Relaxed structures from a DFT study of N at the Σ5 (210)[001] symmetric tilt grain boundary in fcc Ag

They can include metastable forms and reference structures, such as a clean host or a free molecule. Learned potentials proposed many of the starting structures, and made any amorphous part.

A periodic cell (Ag116N), relaxed in r2SCAN with the first 14 atoms held:
117
Lattice="8.2101 0 0 0 9.1792 0 0 0 27.2499" pbc="T T T"
Ag 0.471 8.306 0.432
Ag 5.667 8.309 0.444
Ag 3.072 3.769 0.56
Ag 7.18 5.92 0.774
Ag 1.117 1.717 1.297
Ag 5.042 1.726 1.302
Ag 3.082 6.402 1.29
Ag 5.042 6.316 25.948
Ag 3.082 1.812 25.96
Ag 1.117 6.306 25.952
Ag 7.18 1.331 26.476
Ag 3.072 8.359 26.69
Ag 0.471 3.717 26.818
Ag 5.667 3.719 26.806
Ag 1 4.581 2.23
Ag 5.155 4.577 2.226
Ag 3.08 9.081 2.192
Ag 7.185 0.119 2.447
Ag 7.187 2.803 3.053
Ag 0.972 7.312 3.072
Ag 5.191 7.308 3.077
Ag 3.079 2.723 3.167
Ag 3.084 5.501 4.033
Ag 7.187 5.507 4.009
Ag 1.081 0.899 4.078
Ag 5.084 0.9 4.082
Ag 3.084 8.211 4.95
Ag 1.023 3.66 4.964
Ag 5.147 3.661 4.961
Ag 7.189 8.219 5.033
Ag 7.19 1.817 5.831
Ag 3.083 1.822 5.905
Ag 1.023 6.392 5.876
Ag 5.145 6.391 5.876
Ag 3.084 4.558 6.8
Ag 7.191 4.555 6.818
Ag 1.056 9.14 6.799
Ag 5.114 9.139 6.803
Ag 1.02 2.724 7.709
Ag 5.152 2.722 7.705
Ag 3.085 7.279 7.692
Ag 7.192 7.289 7.764
Ag 7.195 0.872 8.541
Ag 3.084 0.916 8.639
Ag 1.02 5.441 8.652
Ag 5.151 5.443 8.651
Ag 1.089 8.204 9.513
Ag 5.084 8.206 9.514
Ag 3.086 3.641 9.576
Ag 7.191 3.62 9.618
Ag 1.031 1.824 10.44
Ag 5.141 1.817 10.438
Ag 7.191 6.321 10.549
Ag 3.086 6.398 10.452
Ag 7.193 8.932 11.173
Ag 3.083 0.08 11.395
Ag 1.006 4.583 11.429
Ag 5.17 4.582 11.431
N 7.185 1.98 11.56
Ag 3.09 2.761 12.311
Ag 1.157 7.47 12.327
Ag 5.017 7.472 12.323
Ag 0.529 0.959 13.134
Ag 5.647 0.958 13.136
Ag 3.087 5.381 13.077
Ag 7.192 3.492 13.158
Ag 3.088 0.807 14.17
Ag 0.56 5.58 14.164
Ag 5.615 5.582 14.163
Ag 7.192 7.938 14.288
Ag 1.181 2.905 14.939
Ag 4.986 2.905 14.932
Ag 3.084 7.368 14.923
Ag 0.993 0.017 15.812
Ag 5.181 0.019 15.813
Ag 3.087 4.73 15.875
Ag 7.191 4.483 16.06
Ag 7.191 1.802 16.669
Ag 3.086 1.859 16.801
Ag 0.988 6.487 16.783
Ag 5.183 6.49 16.782
Ag 7.19 8.281 17.636
Ag 1.077 3.692 17.722
Ag 5.092 3.691 17.72
Ag 3.086 8.289 17.665
Ag 1.02 0.928 18.589
Ag 5.149 0.928 18.588
Ag 3.085 5.556 18.623
Ag 7.188 5.546 18.666
Ag 3.084 2.758 19.548
Ag 7.188 2.764 19.473
Ag 1.023 7.376 19.529
Ag 5.146 7.375 19.534
Ag 3.083 0.019 20.442
Ag 7.189 0.021 20.444
Ag 1.041 4.606 20.448
Ag 5.125 4.602 20.448
Ag 3.082 6.456 21.34
Ag 1.023 1.847 21.364
Ag 5.14 1.846 21.366
Ag 7.186 6.448 21.407
Ag 7.187 3.662 22.217
Ag 3.08 3.658 22.294
Ag 1.019 8.283 22.283
Ag 5.143 8.285 22.285
Ag 3.078 0.939 23.213
Ag 7.186 0.946 23.243
Ag 1.076 5.519 23.166
Ag 5.085 5.521 23.165
Ag 3.077 7.332 24.081
Ag 0.973 2.745 24.172
Ag 5.185 2.742 24.168
Ag 7.185 7.414 24.2
Ag 7.183 4.727 24.807
Ag 1.001 0.005 25.02
Ag 5.153 0.002 25.022
Ag 3.08 4.502 25.053

A periodic cell (Ag116N), relaxed in r2SCAN with the first 14 atoms held:
117
Lattice="8.2101 0 0 0 9.1792 0 0 0 27.2499" pbc="T T T"
Ag 0.471 8.306 0.432
Ag 5.667 8.309 0.444
Ag 3.072 3.769 0.56
Ag 7.18 5.92 0.774
Ag 1.117 1.717 1.297
Ag 5.042 1.726 1.302
Ag 3.082 6.402 1.29
Ag 5.042 6.316 25.948
Ag 3.082 1.812 25.96
Ag 1.117 6.306 25.952
Ag 7.18 1.331 26.476
Ag 3.072 8.359 26.69
Ag 0.471 3.717 26.818
Ag 5.667 3.719 26.806
Ag 0.996 4.584 2.229
Ag 5.156 4.577 2.227
Ag 3.081 9.082 2.201
Ag 7.182 0.128 2.436
Ag 7.185 2.808 3.06
Ag 0.972 7.314 3.072
Ag 5.185 7.313 3.077
Ag 3.076 2.726 3.166
Ag 3.08 5.5 4.033
Ag 7.184 5.518 4.009
Ag 1.073 0.903 4.08
Ag 5.084 0.905 4.08
Ag 1.014 3.665 4.964
Ag 5.146 3.667 4.964
Ag 3.078 8.22 4.968
Ag 7.187 8.225 5.013
Ag 7.184 1.82 5.848
Ag 3.079 1.831 5.892
Ag 1.036 6.4 5.875
Ag 5.122 6.401 5.877
Ag 3.079 4.563 6.815
Ag 7.183 4.568 6.804
Ag 1.019 9.149 6.804
Ag 5.138 9.149 6.801
Ag 1.024 2.732 7.707
Ag 5.135 2.733 7.708
Ag 3.079 7.303 7.747
Ag 7.183 7.286 7.71
Ag 3.082 0.881 8.564
Ag 7.181 0.925 8.621
Ag 1.042 5.454 8.653
Ag 5.112 5.452 8.654
Ag 0.973 8.216 9.517
Ag 5.183 8.214 9.516
Ag 3.079 3.628 9.613
Ag 7.182 3.656 9.581
Ag 1.021 1.83 10.436
Ag 5.132 1.836 10.44
Ag 3.077 6.334 10.547
Ag 7.182 6.407 10.459
Ag 3.078 8.943 11.184
Ag 7.178 0.093 11.385
Ag 1.059 4.595 11.436
Ag 5.098 4.596 11.433
N 3.07 2.004 11.548
Ag 7.186 2.77 12.312
Ag 0.896 7.487 12.328
Ag 5.255 7.483 12.328
Ag 1.529 0.975 13.133
Ag 4.624 0.975 13.134
Ag 7.182 5.386 13.084
Ag 3.076 3.502 13.164
Ag 7.183 0.813 14.166
Ag 1.5 5.598 14.165
Ag 4.656 5.596 14.166
Ag 3.076 7.955 14.282
Ag 0.867 2.918 14.932
Ag 5.281 2.917 14.938
Ag 7.181 7.377 14.923
Ag 1.07 0.028 15.812
Ag 5.086 0.028 15.81
Ag 7.182 4.743 15.889
Ag 3.077 4.487 16.052
Ag 3.076 1.81 16.674
Ag 7.181 1.866 16.797
Ag 1.066 6.5 16.784
Ag 5.088 6.498 16.785
Ag 3.077 8.287 17.642
Ag 0.982 3.698 17.72
Ag 5.171 3.7 17.722
Ag 7.182 8.3 17.66
Ag 1.04 0.936 18.59
Ag 5.113 0.935 18.588
Ag 3.075 5.553 18.647
Ag 7.183 5.562 18.645
Ag 3.075 2.773 19.49
Ag 7.183 2.761 19.532
Ag 1.018 7.381 19.533
Ag 5.136 7.383 19.531
Ag 3.078 0.025 20.447
Ag 7.182 0.027 20.439
Ag 1.028 4.608 20.448
Ag 5.124 4.611 20.448
Ag 3.076 6.462 21.348
Ag 1.03 1.853 21.367
Ag 5.122 1.853 21.366
Ag 7.181 6.452 21.398
Ag 7.183 3.669 22.235
Ag 3.075 3.662 22.28
Ag 1.01 8.287 22.284
Ag 5.144 8.288 22.284
Ag 3.077 0.938 23.215
Ag 7.181 0.953 23.24
Ag 1.069 5.523 23.167
Ag 5.083 5.524 23.166
Ag 3.075 7.335 24.084
Ag 0.97 2.746 24.175
Ag 5.183 2.745 24.169
Ag 7.184 7.416 24.194
Ag 7.179 4.733 24.815
Ag 0.997 0.006 25.02
Ag 5.155 0.003 25.023
Ag 3.082 4.502 25.048

A periodic cell (Ag116N), relaxed in r2SCAN with the first 14 atoms held:
117
Lattice="8.2101 0 0 0 9.1792 0 0 0 27.2499" pbc="T T T"
Ag 0.471 8.306 0.432
Ag 5.667 8.309 0.444
Ag 3.072 3.769 0.56
Ag 7.18 5.92 0.774
Ag 1.117 1.717 1.297
Ag 5.042 1.726 1.302
Ag 3.082 6.402 1.29
Ag 5.042 6.316 25.948
Ag 3.082 1.812 25.96
Ag 1.117 6.306 25.952
Ag 7.18 1.331 26.476
Ag 3.072 8.359 26.69
Ag 0.471 3.717 26.818
Ag 5.667 3.719 26.806
Ag 0.994 4.589 2.226
Ag 5.152 4.587 2.219
Ag 3.076 9.092 2.203
Ag 7.177 0.133 2.446
Ag 7.182 2.814 3.067
Ag 0.968 7.334 3.066
Ag 5.177 7.333 3.079
Ag 3.068 2.733 3.171
Ag 3.07 5.525 4.017
Ag 7.174 5.539 3.989
Ag 1.06 0.917 4.093
Ag 5.077 0.922 4.098
Ag 5.128 3.686 4.945
Ag 1.005 3.684 4.962
Ag 3.069 8.247 4.971
Ag 7.168 8.249 5.037
Ag 1.011 6.442 5.846
Ag 3.057 1.846 5.918
Ag 7.175 1.838 5.867
Ag 5.116 6.437 5.867
Ag 3.066 4.613 6.763
Ag 7.16 4.609 6.764
Ag 1.012 9.174 6.83
Ag 5.11 9.175 6.841
Ag 0.995 2.771 7.721
Ag 5.12 2.77 7.678
Ag 3.061 7.353 7.742
Ag 7.156 7.342 7.776
Ag 3.048 0.93 8.65
Ag 7.166 0.93 8.64
Ag 0.995 5.537 8.57
Ag 5.107 5.544 8.642
Ag 3.09 3.684 9.489
Ag 7.117 3.708 9.513
Ag 0.992 8.257 9.588
Ag 5.112 8.269 9.606
Ag 5.135 1.891 10.424
Ag 0.965 1.811 10.503
Ag 2.973 6.477 10.5
Ag 7.191 6.405 10.57
Ag 1.022 4.486 11.163
Ag 7.219 0.029 11.385
Ag 3.015 0.074 11.362
Ag 5.044 4.667 11.39
Ag 3.086 2.825 12.276
Ag 7.086 2.938 12.338
Ag 4.875 7.39 12.385
N 7.138 7.311 12.687
Ag 1.146 7.915 12.923
Ag 5.159 0.893 13.02
Ag 2.679 5.428 13.138
Ag 8.012 5.366 13.399
Ag 2.653 0.852 14.114
Ag 7.738 0.938 14.088
Ag 5.275 5.363 14.158
Ag 1.121 3.197 14.515
Ag 5.181 2.765 14.948
Ag 3.213 7.407 14.943
Ag 7.111 7.485 14.973
Ag 5.145 0.094 15.826
Ag 3.135 4.611 15.849
Ag 7.236 4.546 15.946
Ag 1.066 9.052 16.063
Ag 7.271 1.817 16.744
Ag 3.057 1.856 16.726
Ag 1.053 6.356 16.692
Ag 5.177 6.432 16.807
Ag 1.081 3.645 17.648
Ag 5.151 3.646 17.686
Ag 3.152 8.244 17.724
Ag 7.17 8.245 17.717
Ag 5.15 0.925 18.613
Ag 3.096 5.499 18.595
Ag 7.226 5.497 18.634
Ag 1.062 0.922 18.672
Ag 3.104 2.741 19.522
Ag 7.212 2.738 19.494
Ag 1.046 7.341 19.507
Ag 5.161 7.33 19.563
Ag 1.061 4.573 20.426
Ag 5.144 4.574 20.424
Ag 3.109 0.001 20.473
Ag 7.198 0.002 20.461
Ag 3.088 6.426 21.33
Ag 1.046 1.838 21.4
Ag 5.15 1.835 21.387
Ag 7.21 6.421 21.387
Ag 7.198 3.649 22.219
Ag 3.097 3.643 22.289
Ag 1.03 8.264 22.278
Ag 5.157 8.263 22.295
Ag 3.09 0.924 23.227
Ag 7.194 0.938 23.249
Ag 1.084 5.498 23.16
Ag 5.096 5.506 23.153
Ag 3.082 7.321 24.077
Ag 0.979 2.738 24.186
Ag 5.196 2.734 24.181
Ag 7.195 7.4 24.183
Ag 7.186 4.718 24.805
Ag 1.003 -0.001 25.021
Ag 5.162 9.171 25.026
Ag 3.089 4.497 25.051

A periodic cell (Ag116N), relaxed in r2SCAN with the first 14 atoms held:
117
Lattice="8.2101 0 0 0 9.1792 0 0 0 27.2499" pbc="T T T"
Ag 0.471 8.306 0.432
Ag 5.667 8.309 0.444
Ag 3.072 3.769 0.56
Ag 7.18 5.92 0.774
Ag 1.117 1.717 1.297
Ag 5.042 1.726 1.302
Ag 3.082 6.402 1.29
Ag 5.042 6.316 25.948
Ag 3.082 1.812 25.96
Ag 1.117 6.306 25.952
Ag 7.18 1.331 26.476
Ag 3.072 8.359 26.69
Ag 0.471 3.717 26.818
Ag 5.667 3.719 26.806
Ag 1.006 4.593 2.226
Ag 5.159 4.586 2.218
Ag 3.088 9.091 2.207
Ag 7.188 0.137 2.442
Ag 7.195 2.819 3.059
Ag 0.984 7.34 3.069
Ag 5.193 7.331 3.074
Ag 3.085 2.733 3.172
Ag 3.092 5.527 4.019
Ag 7.193 5.543 3.983
Ag 1.086 0.919 4.092
Ag 5.098 0.923 4.099
Ag 5.161 3.688 4.945
Ag 1.028 3.685 4.96
Ag 3.099 8.246 4.976
Ag 7.196 8.255 5.031
Ag 1.047 6.443 5.845
Ag 3.091 1.847 5.92
Ag 7.209 1.841 5.861
Ag 5.148 6.442 5.864
Ag 5.144 0 6.843
Ag 3.107 4.607 6.761
Ag 7.2 4.621 6.763
Ag 1.055 9.175 6.829
Ag 1.044 2.774 7.72
Ag 5.163 2.772 7.676
Ag 3.11 7.348 7.758
Ag 7.203 7.354 7.756
Ag 7.213 0.933 8.633
Ag 1.066 5.541 8.569
Ag 5.151 5.546 8.635
Ag 3.099 0.932 8.655
Ag 3.147 3.705 9.508
Ag 7.173 3.692 9.492
Ag 1.067 8.259 9.59
Ag 5.15 8.271 9.607
Ag 5.135 1.89 10.424
Ag 1.081 1.817 10.502
Ag 7.282 6.479 10.498
Ag 3.08 6.41 10.56
Ag 1.035 4.494 11.16
Ag 3.048 0.04 11.399
Ag 7.252 0.073 11.356
Ag 5.217 4.671 11.389
Ag 7.176 2.834 12.279
Ag 3.174 2.938 12.334
Ag 5.38 7.394 12.383
N 3.116 7.31 12.674
Ag 0.913 7.925 12.942
Ag 5.119 0.898 13.023
Ag 7.587 5.438 13.138
Ag 2.254 5.368 13.397
Ag 7.629 0.858 14.108
Ag 2.55 0.954 14.109
Ag 4.993 5.365 14.16
Ag 0.931 3.208 14.511
Ag 7.06 7.415 14.945
Ag 5.074 2.766 14.952
Ag 3.145 7.486 14.97
Ag 5.117 0.096 15.827
Ag 3.024 4.546 15.938
Ag 7.133 4.619 15.853
Ag 0.997 9.056 16.065
Ag 7.209 1.86 16.72
Ag 0.999 6.361 16.698
Ag 2.997 1.823 16.761
Ag 5.093 6.439 16.804
Ag 0.973 3.648 17.65
Ag 5.113 3.653 17.687
Ag 3.095 8.243 17.723
Ag 7.113 8.254 17.722
Ag 5.111 0.927 18.615
Ag 3.039 5.498 18.615
Ag 7.167 5.503 18.613
Ag 0.997 0.926 18.674
Ag 3.054 2.744 19.512
Ag 7.16 2.74 19.508
Ag 0.993 7.342 19.509
Ag 5.118 7.336 19.562
Ag 1.009 4.574 20.426
Ag 5.107 4.579 20.425
Ag 3.065 0.004 20.466
Ag 7.159 0.006 20.472
Ag 3.053 6.43 21.331
Ag 1.009 1.84 21.404
Ag 5.112 1.839 21.387
Ag 7.174 6.423 21.388
Ag 7.166 3.653 22.227
Ag 3.064 3.644 22.282
Ag 1.001 8.265 22.278
Ag 5.129 8.267 22.297
Ag 3.067 0.926 23.225
Ag 1.061 5.501 23.159
Ag 5.073 5.506 23.155
Ag 7.172 0.94 23.254
Ag 3.066 7.32 24.075
Ag 0.959 2.739 24.19
Ag 5.178 2.739 24.179
Ag 7.179 7.406 24.186
Ag 7.176 4.726 24.811
Ag 3.077 4.495 25.049
Ag 0.993 9.176 25.02
Ag 5.152 9.178 25.028

A periodic cell (Ag116N), relaxed in r2SCAN with the first 14 atoms held:
117
Lattice="8.2101 0 0 0 9.1792 0 0 0 27.2499" pbc="T T T"
Ag 0.471 8.306 0.432
Ag 5.667 8.309 0.444
Ag 3.072 3.769 0.56
Ag 7.18 5.92 0.774
Ag 1.117 1.717 1.297
Ag 5.042 1.726 1.302
Ag 3.082 6.402 1.29
Ag 5.042 6.316 25.948
Ag 3.082 1.812 25.96
Ag 1.117 6.306 25.952
Ag 7.18 1.331 26.476
Ag 3.072 8.359 26.69
Ag 0.471 3.717 26.818
Ag 5.667 3.719 26.806
Ag 1 4.579 2.232
Ag 5.156 4.573 2.222
Ag 3.081 9.087 2.201
Ag 7.182 0.132 2.438
Ag 7.188 2.803 3.073
Ag 0.971 7.322 3.059
Ag 5.188 7.32 3.067
Ag 3.076 2.72 3.176
Ag 3.082 5.507 4.014
Ag 7.183 5.522 3.989
Ag 1.074 0.899 4.098
Ag 5.09 0.91 4.098
Ag 1.018 3.662 4.975
Ag 5.146 3.664 4.957
Ag 3.085 8.23 4.958
Ag 7.184 8.237 5.018
Ag 1.03 6.421 5.836
Ag 3.071 1.819 5.929
Ag 7.196 1.814 5.876
Ag 5.132 6.417 5.851
Ag 3.095 4.575 6.768
Ag 7.173 4.579 6.775
Ag 1.035 9.147 6.849
Ag 5.127 9.153 6.833
Ag 1.021 2.725 7.746
Ag 5.142 2.714 7.691
Ag 3.078 7.324 7.709
Ag 7.191 7.319 7.725
Ag 1.036 5.48 8.537
Ag 5.129 5.522 8.617
Ag 3.064 0.869 8.675
Ag 7.201 0.872 8.66
Ag 3.132 3.635 9.498
Ag 7.134 3.643 9.506
Ag 1.028 8.222 9.63
Ag 5.133 8.249 9.593
Ag 3.082 6.431 10.436
Ag 7.178 6.42 10.443
Ag 1.025 1.761 10.549
Ag 5.137 1.833 10.453
Ag 1.032 4.378 11.172
Ag 3.047 0.014 11.443
Ag 7.222 0.011 11.44
Ag 5.124 4.69 11.385
N 1.018 6.623 11.543
Ag 3.199 2.899 12.317
Ag 7.061 2.914 12.323
Ag 5.133 7.37 12.318
Ag 5.139 0.811 13.078
Ag 2.584 5.576 13.129
Ag 7.702 5.579 13.139
Ag 1.034 8.102 13.179
Ag 2.617 1.017 14.172
Ag 7.666 1.021 14.16
Ag 5.142 5.414 14.169
Ag 1.032 3.375 14.273
Ag 5.129 2.796 14.919
Ag 3.232 7.513 14.948
Ag 7.031 7.522 14.938
Ag 3.038 4.624 15.802
Ag 7.233 4.624 15.808
Ag 5.131 0.162 15.889
Ag 1.03 9.094 16.061
Ag 1.026 6.413 16.671
Ag 3.041 1.913 16.789
Ag 7.228 1.912 16.779
Ag 5.138 6.469 16.804
Ag 1.028 3.7 17.623
Ag 5.135 3.712 17.649
Ag 3.123 8.3 17.739
Ag 7.144 8.305 17.732
Ag 5.131 0.979 18.649
Ag 3.065 5.532 18.567
Ag 7.201 5.533 18.584
Ag 1.03 0.97 18.671
Ag 3.08 2.793 19.528
Ag 7.187 2.789 19.514
Ag 1.019 7.375 19.492
Ag 5.142 7.368 19.552
Ag 1.033 4.609 20.414
Ag 5.127 4.612 20.409
Ag 3.082 0.037 20.482
Ag 7.182 0.038 20.479
Ag 3.071 6.452 21.314
Ag 1.026 1.87 21.402
Ag 5.131 1.868 21.395
Ag 7.192 6.446 21.369
Ag 7.182 3.68 22.228
Ag 3.082 3.673 22.287
Ag 1.015 8.284 22.276
Ag 5.143 8.287 22.291
Ag 5.087 5.527 23.149
Ag 3.079 0.947 23.229
Ag 1.071 5.518 23.153
Ag 7.183 0.96 23.261
Ag 3.075 7.332 24.072
Ag 0.971 2.753 24.188
Ag 5.186 2.75 24.18
Ag 7.186 7.415 24.177
Ag 7.18 4.736 24.812
Ag 1.001 0.005 25.019
Ag 5.153 0.002 25.026
Ag 3.082 4.504 25.05

A periodic cell (Ag116N), relaxed in r2SCAN with the first 14 atoms held:
117
Lattice="8.2101 0 0 0 9.1792 0 0 0 27.2499" pbc="T T T"
Ag 0.471 8.306 0.432
Ag 5.667 8.309 0.444
Ag 3.072 3.769 0.56
Ag 7.18 5.92 0.774
Ag 1.117 1.717 1.297
Ag 5.042 1.726 1.302
Ag 3.082 6.402 1.29
Ag 5.042 6.316 25.948
Ag 3.082 1.812 25.96
Ag 1.117 6.306 25.952
Ag 7.18 1.331 26.476
Ag 3.072 8.359 26.69
Ag 0.471 3.717 26.818
Ag 5.667 3.719 26.806
Ag 1.001 4.589 2.235
Ag 5.153 4.585 2.221
Ag 3.08 9.09 2.204
Ag 7.181 0.134 2.445
Ag 7.186 2.818 3.064
Ag 0.973 7.332 3.069
Ag 5.182 7.329 3.075
Ag 3.074 2.733 3.172
Ag 3.079 5.526 4.023
Ag 7.18 5.539 3.991
Ag 1.071 0.917 4.093
Ag 5.083 0.921 4.098
Ag 1.014 3.684 4.971
Ag 5.142 3.689 4.95
Ag 3.079 8.243 4.972
Ag 7.178 8.247 5.035
Ag 3.072 1.85 5.916
Ag 7.185 1.842 5.859
Ag 1.023 6.442 5.858
Ag 5.13 6.438 5.874
Ag 1.029 -0.001 6.826
Ag 3.084 4.611 6.771
Ag 7.173 4.614 6.773
Ag 5.121 9.175 6.839
Ag 1.014 2.768 7.738
Ag 5.137 2.765 7.683
Ag 3.088 7.348 7.756
Ag 7.165 7.345 7.776
Ag 3.069 0.919 8.641
Ag 7.184 0.92 8.627
Ag 1.023 5.53 8.57
Ag 5.124 5.543 8.65
Ag 3.119 3.688 9.51
Ag 7.132 3.695 9.519
Ag 1.023 8.231 9.568
Ag 5.127 8.274 9.629
Ag 5.13 1.868 10.427
Ag 1.015 1.845 10.457
Ag 3.017 6.445 10.547
Ag 7.233 6.443 10.569
Ag 1.024 4.51 11.174
Ag 3.041 0.014 11.374
Ag 7.214 0.008 11.377
Ag 5.119 4.687 11.417
Ag 3.173 2.879 12.3
Ag 7.07 2.894 12.318
Ag 5.114 7.379 12.332
N 1.018 0.73 12.458
Ag 1.03 7.692 12.793
Ag 5.128 0.834 13.033
Ag 2.545 5.411 13.22
Ag 7.753 5.409 13.243
Ag 2.586 0.928 14.132
Ag 7.669 0.927 14.133
Ag 5.146 5.429 14.186
Ag 1.032 3.265 14.531
Ag 5.141 2.788 14.896
Ag 3.165 7.464 14.918
Ag 7.106 7.466 14.921
Ag 5.136 0.113 15.797
Ag 3.089 4.603 15.88
Ag 7.186 4.606 15.896
Ag 1.029 9.064 16.091
Ag 3.045 1.862 16.73
Ag 7.227 1.861 16.734
Ag 1.029 6.371 16.679
Ag 5.137 6.464 16.807
Ag 1.032 3.662 17.637
Ag 5.132 3.673 17.674
Ag 3.136 8.277 17.713
Ag 7.133 8.28 17.712
Ag 5.129 0.947 18.612
Ag 3.066 5.52 18.596
Ag 7.2 5.521 18.619
Ag 1.032 0.95 18.676
Ag 3.084 2.763 19.511
Ag 7.184 2.759 19.499
Ag 1.022 7.361 19.49
Ag 5.14 7.355 19.55
Ag 1.035 4.588 20.422
Ag 5.125 4.595 20.421
Ag 3.086 0.017 20.47
Ag 7.18 0.02 20.466
Ag 3.072 6.44 21.323
Ag 5.132 1.849 21.385
Ag 1.027 1.853 21.4
Ag 7.192 6.433 21.382
Ag 7.181 3.661 22.222
Ag 3.082 3.655 22.282
Ag 1.016 8.271 22.274
Ag 5.143 8.273 22.29
Ag 3.079 0.933 23.226
Ag 1.072 5.508 23.154
Ag 5.084 5.513 23.155
Ag 7.183 0.947 23.251
Ag 3.074 7.322 24.075
Ag 0.97 2.743 24.185
Ag 5.184 2.741 24.178
Ag 7.186 7.405 24.183
Ag 7.18 4.728 24.808
Ag 3.08 4.499 25.048
Ag 0.999 9.177 25.019
Ag 5.155 9.175 25.024

A periodic cell (Ag115N), relaxed in r2SCAN with the first 14 atoms held:
116
Lattice="8.2101 0 0 0 9.1792 0 0 0 27.2499" pbc="T T T"
Ag 0.471 8.306 0.432
Ag 5.667 8.309 0.444
Ag 3.072 3.769 0.56
Ag 7.18 5.92 0.774
Ag 1.117 1.717 1.297
Ag 5.042 1.726 1.302
Ag 3.082 6.402 1.29
Ag 5.042 6.316 25.948
Ag 3.082 1.812 25.96
Ag 1.117 6.306 25.952
Ag 7.18 1.331 26.476
Ag 3.072 8.359 26.69
Ag 0.471 3.717 26.818
Ag 5.667 3.719 26.806
Ag 0.994 4.589 2.249
Ag 5.159 4.586 2.247
Ag 3.079 9.097 2.205
Ag 7.183 0.175 2.417
Ag 7.185 2.833 3.122
Ag 0.97 7.345 3.069
Ag 5.19 7.341 3.074
Ag 3.078 2.755 3.195
Ag 3.08 5.54 4.038
Ag 7.185 5.553 4.04
Ag 1.067 0.955 4.105
Ag 5.093 0.956 4.109
Ag 1.005 3.706 5.022
Ag 5.158 3.708 5.021
Ag 3.081 8.285 4.967
Ag 7.186 8.313 4.981
Ag 1.045 6.474 5.872
Ag 5.117 6.473 5.87
Ag 3.08 1.886 5.957
Ag 7.186 1.886 5.953
Ag 3.079 4.604 6.798
Ag 1.052 0.067 6.853
Ag 5.109 0.067 6.859
Ag 7.185 4.663 6.881
Ag 7.186 7.455 7.607
Ag 3.081 7.426 7.747
Ag 1.028 2.794 7.838
Ag 5.134 2.793 7.839
Ag 1.175 5.548 8.627
Ag 4.986 5.551 8.627
Ag 7.187 0.936 8.714
Ag 3.08 1.044 8.724
Ag 7.186 3.707 9.592
Ag 1.106 8.317 9.615
Ag 5.057 8.315 9.623
Ag 3.078 3.665 9.787
Ag 7.189 6.436 10.064
Ag 0.928 1.963 10.777
Ag 5.229 1.963 10.773
Ag 3.077 6.624 10.842
Ag 1.004 4.796 11.346
Ag 5.155 4.802 11.346
Ag 7.189 8.849 11.35
Ag 3.078 0.28 11.367
N 7.177 1.756 11.866
Ag 7.185 6.335 12.679
Ag 3.08 3.404 12.764
Ag 1.226 8.054 12.93
Ag 4.931 8.056 12.926
Ag 7.18 3.589 13.011
Ag 7.173 0.807 13.925
Ag 3.083 0.842 14.029
Ag 1.196 5.394 14.048
Ag 4.963 5.397 14.048
Ag 1.048 2.665 14.805
Ag 5.106 2.665 14.802
Ag 3.079 7.299 14.952
Ag 7.181 7.385 15.097
Ag 7.184 4.549 15.732
Ag 3.079 4.457 15.839
Ag 1.031 9.131 15.809
Ag 5.126 9.131 15.814
Ag 3.077 1.764 16.734
Ag 7.183 1.774 16.659
Ag 1.044 6.369 16.77
Ag 5.112 6.367 16.772
Ag 0.998 3.601 17.62
Ag 5.158 3.602 17.618
Ag 3.079 8.219 17.705
Ag 7.183 8.243 17.74
Ag 1.026 0.879 18.59
Ag 5.13 0.878 18.591
Ag 3.077 5.442 18.574
Ag 7.184 5.46 18.553
Ag 3.079 2.709 19.482
Ag 7.183 2.696 19.466
Ag 1.023 7.303 19.524
Ag 5.134 7.302 19.528
Ag 1.024 4.544 20.39
Ag 5.133 4.542 20.392
Ag 3.079 9.154 20.453
Ag 7.185 9.16 20.458
Ag 3.079 6.394 21.311
Ag 1.031 1.81 21.363
Ag 5.124 1.81 21.365
Ag 7.183 6.389 21.363
Ag 7.184 3.625 22.202
Ag 3.076 3.623 22.258
Ag 1.016 8.239 22.274
Ag 5.14 8.241 22.276
Ag 1.073 5.481 23.141
Ag 5.083 5.482 23.143
Ag 3.077 0.909 23.218
Ag 7.183 0.922 23.235
Ag 3.076 7.303 24.069
Ag 0.972 2.725 24.171
Ag 5.183 2.721 24.166
Ag 7.184 7.385 24.169
Ag 7.183 4.707 24.796
Ag 3.078 4.49 25.038
Ag 0.994 9.163 25.014
Ag 5.158 9.158 25.017
